With DFT (PBEsol), we obtain for SnZrSe₂Te₂ in C2/m, no. 12 a Debye temperature ΘD from the average sound velocity of 181.8 K.
Calculations on OsSi₂ in Fm3̄m, no. 225 (cell parameters taken from FeSi₂) with DFT (r2SCAN) yield an average nearest-neighbor distance of 2.314 Å and a mean bond length between the Os site and its 8 nearest neighbours of 2.314 Å.
With DFT (r2SCAN), we obtain for WMo₃ in Fm3̄m, no. 225 a ρ of 12.47 g/cc, an average nearest-neighbor distance of 2.733 Å, a lattice constant a of 6.311 Å and a mean bond length between the Mo site and its 8 nearest neighbours of 2.733 Å.
Calculations on Tl2MoO2S2 in C2/c with HSE12s yield a calculated direct gap Eg,dir of 3.020 eV, a directionally averaged hole effective mass (harmonic mean) of 0.938 mₑ, a polycrystalline shear modulus in the Voigt-Reuss-Hill approximation of 3.45 GPa, an isotropic Young's modulus in the Voigt–Reuss–Hill (VRH) scheme of 9.28 GPa, a Poisson's ratio (Voigt–Reuss–Hill average) of 0.346 and a longitudinal wave velocity of the polycrystalline aggregate of 1.629 km/s.
Calculations on Rb₄HCl₃ in Cmmm, no. 65 with PET-MAD-S 1.6+D3(BJ) (machine-learned potential) yield a polycrystalline shear modulus in the Voigt-Reuss-Hill approximation of 9.44 GPa, an isotropic Young's modulus in the Voigt–Reuss–Hill (VRH) scheme of 23.62 GPa, a Poisson's ratio (Voigt–Reuss–Hill average) of 0.250, a longitudinal wave velocity of the polycrystalline aggregate of 3.195 km/s, a transverse acoustic velocity vT in polycrystalline form of 1.843 km/s and a Debye temperature ΘD from the average sound velocity of 188.9 K.
With DFT (PBEsol), we obtain for Tl₂SeSO₅ in P1, no. 1 an effective mass of electrons of 1.40 mₑ.
Calculations on CuTi₂Ge in P4/mmm, no. 123 with DFT (r2SCAN) yield a lattice constant a of 3.939 Å, a c-axis lattice parameter of 3.786 Å, a ρ of 6.555 g/cc, an average nearest-neighbor distance of 2.732 Å, a d_min(Ti–first shell) of 2.732 Å and a distance from titanium to the furthest atom in its first coordination sphere of 2.785 Å.
With DFT (r2SCAN), we obtain for Al₂In₅As₇ in R3m, no. 160 (remark: without LO-TO splitting) a highest-frequency Γ mode without LO–TO splitting of 368 1/cm.